RbGdSe2 (rubidium gadolinium selenide) in R-3m, (11-20) facet, 8.4 Å slab
functional: PBEsol
nearest-neighbor distance averaged over all atoms: 2.918 angstrom
film thickness (nucleus to nucleus): 6.783 angstrom
smallest interatomic separation: 2.718 angstrom

B2NP in R3m, (11-20) surface, 8.7 Å film
functional: PBEsol
nearest-neighbor distance averaged over all atoms: 1.632 angstrom
film thickness (nucleus to nucleus): 8.111 angstrom
smallest interatomic separation: 1.483 angstrom

intermetallic Cd3In(010) surface in Immm, 8.3 Å slab
functional: PBEsol
nearest-neighbor distance averaged over all atoms: 2.910 angstrom
film thickness (nucleus to nucleus): 5.742 angstrom
smallest interatomic separation: 2.910 angstrom

CdAs (cadmium arsenide), (010)-oriented film, thickness ~8 Å, Bi replacing the outermost As atoms
functional: PBEsol
nearest-neighbor distance averaged over all atoms: 2.698 angstrom
z_max − z_min of the atomic positions: 6.782 angstrom
nearest-neighbour separation between a substitutional atom and the host film: 2.788 angstrom

rock-salt hafnium carbide(001) surface, 16.3 Å slab
functional: PBE
nearest-neighbor distance averaged over all atoms: 2.286 angstrom
film thickness (nucleus to nucleus): 13.98 angstrom
smallest interatomic separation: 2.224 angstrom

ordered In0.5Ga0.5S, 2D sheet
functional: PBEsol
nearest-neighbor distance averaged over all atoms: 2.380 angstrom
z_max − z_min of the atomic positions: 4.957 angstrom
cell length a: 3.691 angstrom
b: 6.422 angstrom
mean In–neighbor distance (4 nearest neighbors): 2.539 angstrom
mean Ga–neighbor distance (4 nearest neighbors): 2.413 angstrom

WC-type NbN in P-6m2, (11-20) surface, 10.4 Å film
functional: PBE
nearest-neighbor distance averaged over all atoms: 2.171 angstrom
film thickness (nucleus to nucleus): 8.688 angstrom
smallest interatomic separation: 2.058 angstrom

ordered In0.5Ga0.5Te(11-20) surface in R-3m, 8.5 Å slab
functional: r²SCAN
nearest-neighbor distance averaged over all atoms: 2.800 angstrom
film thickness (nucleus to nucleus): 7.137 angstrom
smallest interatomic separation: 2.672 angstrom